First-principles data

α-cristobalite SiO₂(101) terminated by 4.9 non-geminal single silanol groups per nm², reaction O-Co(C5H5)* + NH3 → O-Co(NH2)* + CpH (co-reactant's ligand exchange; following O-H* + CoCp2 → O-Co(C5H5)* + CpH; the grafted Co is bonded to one O and one OH of the surface), in-plane supercell area 1.63 nm²
functional: RPBE//r2SCAN+rVV10
remark: not checked against measurements; the reference surface isn't in its lowest form
energy needed to release the adsorbed product into the gas phase: 0.48 eV